{"formula": "NiCuZn2", "sg": "Fm-3m", "xc": "r²SCAN", "imaginary dielectric function ε2 (interband only) at 0.5 eV": 13, "imaginary dielectric function ε2 (interband only) at 0.75 eV": 5.7, "imaginary dielectric function ε2 (interband only) at 1 eV": 2.7, "imaginary dielectric function ε2 (interband only) at 1.25 eV": 4.0, "imaginary dielectric function ε2 (interband only) at 1.5 eV": 7.8, "imaginary dielectric function ε2 (interband only) at 2 eV": 6.0}
{"formula": "Mo2RuB2", "sg": "Pnnm", "xc": "r²SCAN", "imaginary dielectric function ε2 (interband only) at 0.5 eV": 98, "imaginary dielectric function ε2 (interband only) at 0.75 eV": 71, "imaginary dielectric function ε2 (interband only) at 1 eV": 57, "imaginary dielectric function ε2 (interband only) at 1.25 eV": 43, "imaginary dielectric function ε2 (interband only) at 1.5 eV": 37, "imaginary dielectric function ε2 (interband only) at 2 eV": 33}
{"formula": "orthorhombic ZnPtYCa", "sg": "Amm2, orthorhombic", "xc": "r²SCAN", "imaginary dielectric function ε2 (interband only) at 3 eV": 7.1, "imaginary dielectric function ε2 (interband only) at 5 eV": 4.6}
{"formula": "orthorhombic YAsSe", "sg": "Pnma, orthorhombic", "xc": "r²SCAN", "imaginary dielectric function ε2 (interband only) at 3 eV": 7.5, "imaginary dielectric function ε2 (interband only) at 5 eV": 10}
{"formula": "tetragonal PtRh4Ca2Sb3", "sg": "P-4m2, tetragonal", "xc": "r²SCAN", "imaginary dielectric function ε2 (interband only) at 3 eV": 8.6, "imaginary dielectric function ε2 (interband only) at 5 eV": 6.5}
{"formula": "tetragonal GaPd7Ge2", "sg": "I4/mmm, tetragonal", "xc": "r²SCAN", "imaginary dielectric function ε2 (interband only) at 0.5 eV": 102, "imaginary dielectric function ε2 (interband only) at 0.75 eV": 37, "imaginary dielectric function ε2 (interband only) at 1 eV": 28, "imaginary dielectric function ε2 (interband only) at 1.25 eV": 31, "imaginary dielectric function ε2 (interband only) at 1.5 eV": 31, "imaginary dielectric function ε2 (interband only) at 2 eV": 19}
{"formula": "tetragonal AlRh5Mg2Si2", "sg": "P4/mbm, tetragonal", "xc": "r²SCAN", "imaginary dielectric function ε2 (interband only) at 0.5 eV": 38, "imaginary dielectric function ε2 (interband only) at 0.75 eV": 52, "imaginary dielectric function ε2 (interband only) at 1 eV": 40, "imaginary dielectric function ε2 (interband only) at 1.25 eV": 31, "imaginary dielectric function ε2 (interband only) at 1.5 eV": 21, "imaginary dielectric function ε2 (interband only) at 2 eV": 15}
{"formula": "orthorhombic NiLaGe2", "sg": "Cmmm, orthorhombic", "xc": "r²SCAN", "imaginary dielectric function ε2 (interband only) at 3 eV": 11, "imaginary dielectric function ε2 (interband only) at 5 eV": 11}
{"formula": "rhombohedral La8P3Se4S", "sg": "R-3m, rhombohedral", "xc": "r2SCAN+rVV10", "imaginary dielectric function ε2 (interband only) at 3 eV": 4.5, "imaginary dielectric function ε2 (interband only) at 5 eV": 6.8}
{"formula": "V3Pd4", "sg": "P6/mmm", "xc": "r²SCAN", "imaginary dielectric function ε2 (interband only) at 3 eV": 22, "imaginary dielectric function ε2 (interband only) at 5 eV": 8.2}
{"formula": "tetragonal RhSrAs", "sg": "I41md, tetragonal", "xc": "r²SCAN", "imaginary dielectric function ε2 (interband only) at 0.5 eV": 50, "imaginary dielectric function ε2 (interband only) at 0.75 eV": 27, "imaginary dielectric function ε2 (interband only) at 1 eV": 28, "imaginary dielectric function ε2 (interband only) at 1.25 eV": 28, "imaginary dielectric function ε2 (interband only) at 1.5 eV": 17, "imaginary dielectric function ε2 (interband only) at 2 eV": 11}
{"formula": "hexagonal Ni4PrB", "sg": "P6/mmm, hexagonal", "xc": "r²SCAN", "imaginary dielectric function ε2 (interband only) at 3 eV": 13, "imaginary dielectric function ε2 (interband only) at 5 eV": 6.1}
{"formula": "hexagonal Bi2MgSc6", "sg": "P-62m, hexagonal", "xc": "r²SCAN", "imaginary dielectric function ε2 (interband only) at 3 eV": 10, "imaginary dielectric function ε2 (interband only) at 5 eV": 11}
{"formula": "tetragonal Pd5SbP", "sg": "P4/mmm, tetragonal", "xc": "r²SCAN", "imaginary dielectric function ε2 (interband only) at 3 eV": 13, "imaginary dielectric function ε2 (interband only) at 5 eV": 6.7}
{"formula": "Ca2LaZn2Ge2", "sg": "R-3m", "xc": "r2SCAN+rVV10", "imaginary dielectric function ε2 (interband only) at 0.5 eV": 28, "imaginary dielectric function ε2 (interband only) at 0.75 eV": 29, "imaginary dielectric function ε2 (interband only) at 1 eV": 19, "imaginary dielectric function ε2 (interband only) at 1.25 eV": 14, "imaginary dielectric function ε2 (interband only) at 1.5 eV": 15, "imaginary dielectric function ε2 (interband only) at 2 eV": 16}
{"formula": "U2Os2Zn", "sg": "Immm", "xc": "r²SCAN", "imaginary dielectric function ε2 (interband only) at 3 eV": 23, "imaginary dielectric function ε2 (interband only) at 5 eV": 11}